DFT results

## CaPb$_6$Sc (space group P4/mmm, #123)
TPSS results
computed energy band gap: 0.00 eV

## Fe$_6$N$_2$Si (space group P$\bar{3}$1m, #162), at 15 GPa
HSE06 hybrid DFT results
computed energy band gap: 0.00 eV

## ordered MgHf$_{0.5}$Zr$_{0.5}$N$_2$ (space group P2/m, #10), (001) in-plane biaxial strain of +2%
HSE06 hybrid DFT results
computed energy band gap: 2.04 eV

## Ta2FeSi2 (space group P4/mbm)
DFT (PBEsol) results
computed energy band gap: 0.00 eV

## CeN (space group Fm-3m), +0.5% biaxial strain in the (111) plane
DFT (PBEsol) results
computed energy band gap: 0.00 eV
experiment: unstrained CeN (Fm-3m): band gap = 0 eV (a metal, no gap)

## akimotoite (MgO$_3$Si) (space group R$\bar{3}$, #148), ε = -4.5% along [1$\bar{1}$00], all other strain components zero
DFT (PBEsol) results
computed energy band gap: 6.47 eV
experiment: unstrained MgO3Si (enstatite, Pbca): band gap = 8.8 eV (300 K, normal-incidence specular reflectance)

## O$_6$TaTiV (space group P4$_2$nm, #102)
PBEsol+SOC results
computed energy band gap: 0.00 eV

## AgIr$_6$Ni (space group P4/mmm, #123)
HSE12s results
computed energy band gap: 0.00 eV